Within PBEsol, HfSn$_{3}$O$_{8}$ (C222) (biaxially strained by -1.5% in the (001) plane) is found to have an average electron effective mass of 0.32 m_0.

Within LDA, Pb2HfZrO6 (P4/mmm) is found to have a calculated smallest valence-to-conduction band gap at the same k-point of 2.249 eV.

HfTiSi4 (Amm2) (+1.2% uniaxial strain along [100]) was studied in PBEsol, where its longest Si bond length in the first coordination shell equals 2.766 Å and its mean ε$_{trans}$ equals -0.325 %.

A two-dimensional (2D) nanosheet of B$_{2}$PN (under an in-plane biaxial strain of +1.5%) was studied in GFN1-xTB (tight binding) (remark: without LO-TO splitting), where its top zone-centre optical mode equals 1101 cm^-1.